{"compound": "TlAuS", "space_group": "Pmma, orthorhombic", "system": "(011) surface", "method": "DFT-r2SCAN", "surface formation energy [J/m2]": 0.2}
{"compound": "RbCu3O2", "space_group": "P-3m1", "system": "(0001) surface", "method": "DFT-r2SCAN", "remark": "may be polar", "surface formation energy [J/m2]": 0.6}
{"compound": "RbSrSb", "space_group": "P4/nmm, tetragonal", "system": "(103) surface", "method": "DFT-r2SCAN", "surface formation energy [J/m2]": 0.3}
{"compound": "MnCo6As4", "space_group": "P-6m2, hexagonal", "system": "(11-21) surface", "method": "DFT-r2SCAN", "surface formation energy [J/m2]": 1.3}